DFT results

We ran transition-state theory on r²SCAN+rVV10 (no better than guessing on published processes) on the initial uptake of (cyclopentadienyl)tris(dimethylamido)hafnium after the inhibitor benzaldehyde (100 Pa; a layer with a one-molecule gap in each cell wherever it stays) on bare W(110) as against amorphous SiO2 with 4.1 × 10¹⁴ OH/cm² (precursor pressure of 10 Pa) (remark: this method missed its lab check on sticking probabilities; first steps on ideal surfaces, not a film's selectivity; one patch of a glass that a learned potential made; the slab has a lower form; this approach missed its lab check on selectivity; uptake on W(110) may be too high) and found that its log10 of the uptake rate on W(110) over that on SiO2 (150 °C) is 0.0, its log10 of the uptake rate on W(110) over that on SiO2 (250 °C) is 0.0 and its log10 of the uptake rate on W(110) over that on SiO2 (350 °C) is 0.0.
When the electron-impact fragmentation of HfH2Cl gas into the cation HfHCl⁺ and the atomic anion H⁻ is calculated with B2GP-PLYP-D3(BJ)//ωB97X-D3(BJ) (remark: not checked against measurements), the thermochemical threshold energy at 0 K is 9.74 eV.
When F_O in an amorphous-Al2O3 stack with TaN(001) electrodes on both sides (d = 2.0 Å from the electrode's outermost plane, interface 1, 2 Al + 1 Ta coordination, 8.0×10¹³ cm^-2) is calculated with DFT-PBEsol (remark: one site in one model; not checked against measurements), the formation energy at the electrode's Fermi level (against F2 molecules and O2 molecules) is 0.95 eV.
We ran a mean-field microkinetic model on RPBE//rev-vdW-DF2 (worse than guessing on published processes) on thermal ALD of Ru on Ru(10-15) from Ru(CH2CHCHCH2)(PhEt), then O2, then H2 (doses: 10 Pa for 2 s then 100 Pa for 10 s then 100 Pa for 10 s, with 5 s purges, PhEt: ethylbenzene) (remark: this model missed its lab check; every site acts as a step edge in the model; the precursor already loosens a ligand as it lands; the model has no sink for the precursor's carbon, so any that stays limits growth; unlimited, CVD-like growth from an endless supply of gas; may be a numerical spike) and found that its net Ru growth per cycle (100 °C) is 42000 atoms/nm².